Computed values

Within a mean-field microkinetic model on optB88-vdW//rev-vdW-DF2 (worse than guessing on published processes), thermal ALD of NiSi2 on Si-terminated NiSi2(111) from Ni(CO)4, then SiHCl3, then H2 (doses: 10 Pa for 2 s then 100 Pa for 10 s then 100 Pa for 10 s, with 5 s purges) (remark: this model missed its lab check; growth from the precursor alone may be false; the model has no sink for the precursor's carbon, so any that stays limits growth; saturation is unsure, as dense layers rebuild the surface; no growth of NiSi2, with solid SiO2 favoured; that may be false, as this functional puts deposition too far uphill; not yet steady) is found to have a net areal density of Ni atoms added per cycle at 100 °C of 0.0076 atoms/nm² and a net areal density of Si atoms added per cycle at 100 °C of 0.015 atoms/nm².
thermal ALD of NiSi on Ni/Si-terminated NiSi(111) from NiCp(NO), then SiHCl3, then H2 (doses: 10 Pa for 2 s then 100 Pa for 10 s then 100 Pa for 10 s, with 5 s purges) was studied in a mean-field microkinetic model on RPBE//rev-vdW-DF2 (worse than guessing on published processes) (remark: this model missed its lab check; the model has no sink for the precursor's carbon, so any that stays limits growth; saturation is unsure, as dense layers rebuild the surface; no growth of NiSi, with solid C favoured; that may be false, as this functional puts deposition too far uphill; not yet steady), where its net areal density of Ni atoms added per cycle at 300 °C equals 0.13 atoms/nm² and its net areal density of Si atoms added per cycle at 300 °C equals 0.00 atoms/nm².